[rev-vdW-DF2] IrTeI in P3m1, #156 (remark: doubtful: two programs disagree under rev-vdW-DF2): mean electron effective mass = 0.42 m_e
[DFT-HSE06] CaSnO₃ in Imma, #74: lattice constant a = 5.640 Å, lattice constant b = 7.911 Å, lattice constant c = 5.594 Å, density = 5.503 g/cm³, mean distance to the nearest neighbour = 2.103 Å; vs measured: CaSnO3 (perovskite type, Pnma): density 5.572 g/cm³ (X-ray cell volume)